DFT results

methylated amorphous SiO2 with 2.8 × 10¹⁴ Si-CH3/cm² and 1.4 × 10¹⁴ OH/cm² (SiOCH model), reaction O-H* + Ru(EtCp)2 → O-Ru(EtCp)* + EtCpH (Ru(EtCp)2 = bis(ethylcyclopentadienyl)ruthenium) at a full inhibitor layer of (tert-butyl)(dimethylamino)dimethylsilane (bound by SiMe2(tBu)(NMe2) + H* → SiC6H15* + C2H7N; 0.7 per nm²), surface cell area 1.45 nm², p = 10 Pa / transition-state theory on r2SCAN+rVV10 (remark: not checked against measurements; one patch of a glass that a learned potential made; the slab may have a lower form; with estimated vibrations) / log10 of the net turnover frequency in s⁻¹ at 150 °C, neglecting competing reactions -24.9 / log10 of the net turnover frequency in s⁻¹ at 250 °C, neglecting competing reactions -19.3 / log10 of the net turnover frequency in s⁻¹ at 350 °C, neglecting competing reactions -15.7